ferroelectric orthorhombic HfO2, fluorine-on-oxygen substitution (F(O)), O sublattice position coordinated by 3 Hf atoms, mean separation 2.10 Å, total spin magnetization 1 μB (charge state 0), 0 μB (charge state -1), metastable state of the 0 defect / hybrid DFT (HSE06) (remark: one charge is never the lowest (negative U); such energies were too low in their lab check) / vertical optical transition energy for electron ionization at q = -1 2.09 eV / classical (Franck-Condon) emission energy for radiative hole capture at charge -1 4.00 eV